DFT results

## Cd2NaSb3Sr2 in Pnma
r²SCAN with spin–orbit coupling results
valence spin splitting: 0.00 meV
valence spin splitting coefficient α: 0.00 eV Å
conduction spin splitting: 0.00 meV
conduction spin splitting coefficient α: 0.00 eV Å

## La3Rh7Sn2 in R-3m, 119Sn Mössbauer resonance
DFT-r2SCAN results
isomer shift against CaSnO3 or SnO2 (Sn): 1.68 mm/s
quadrupole splitting (Sn): 1.29 mm/s
field gradient Vzz (Sn): -15.6 ×10²¹ V/m²
field gradient's asymmetry (Sn): 0.00

## Er5Sb3 in Pnma
r²SCAN+rVV10 results
plasma frequency: 1.37 eV
rms Fermi velocity: 1.73 ×10⁵ m/s
resistivity times mean free path: 49.5 ×10⁻¹⁶ Ω m²
lowest plasma frequency: 1.28 eV
highest plasma frequency: 1.41 eV
resistivity times mean free path along best axis: 44.1 ×10⁻¹⁶ Ω m²

## Ni2Se3V in P2_1/m
DFT-HSE06 results
theoretical band gap: 0.00 eV

## YbPS4 in I41/acd
DFT-r2SCAN results
electron effective mass: 18.00 electron masses

## Ga12Pt7Y2 in P-6
DFT-r2SCAN results
volume: 16.9 Å³ per atom

## Ho3LaS6 in P2_1/m
r²SCAN shifted to the HSE06 gap results
remark: 4f levels left out
theoretical onset above band gap: 0.76 eV
onset of direct absorption at 10 per μm: 3.71 eV
direct absorption at 589 nm: 0.025 per μm
efficiency of an ideal solar cell 0.5 μm thick by direct absorption: 8.4 %

## Ag4Mg8Y in I4/mmm
DFT-r2SCAN results
electrons per atom (filled shells, Y 4d): 2.6
band centre from the Fermi level (filled shells, Y 4d): -1.23 eV
electrons per atom (filled shells, Ag 4d): 9.9
band centre from the Fermi level (filled shells, Ag 4d): -5.27 eV

## Sb4Sc3Ti in Cmmm
DFT-r2SCAN results
mean Bader basin volume (Sc): 12.2 Å³
mean Bader basin volume (Ti): 12.6 Å³
mean Bader basin volume (Sb): 36.8 Å³

## AuTa2S6 in C2/m
r²SCAN+rVV10 results
mean Bader basin volume (Au): 19.8 Å³
mean Bader basin volume (Ta): 11.8 Å³
mean Bader basin volume (S): 22.6 Å³

## As2AuNi in P-3m1
DFT-r2SCAN results
absorption of a small sphere in water (400 to 700 nm): 14 μm²/μm³
absorption of a small sphere in water (700 to 1350 nm): 3.4 μm²/μm³

## La4Se5S in Immm
r²SCAN+rVV10 shifted to the HSE06 gap results
refractive index at long wavelengths: 2.52
electronic permittivity: 6.36
refractive index at 589 nm: 2.76
birefringence at long wavelengths: 0.041
birefringence at 589 nm: 0.086
onset of direct absorption at 1 per μm: 2.28 eV